CaRhSn<sub>2</sub>, slab model of the (001) surface, ≈15 Å thick, Sn → In substitution at the outermost Sn sites | PBEsol (remark: doubtful) | density of states N(E) averaged over approximately E<sub>F</sub> ± 0.2 eV: 0.510 states/eV per atom
orthorhombic Mg<sub>2</sub>Zn<sub>3</sub>S<sub>4</sub>Se (space group Imm2), (010) face, 7.8-Å-thick slab | HSE06 | computed energy band gap: 3.44 eV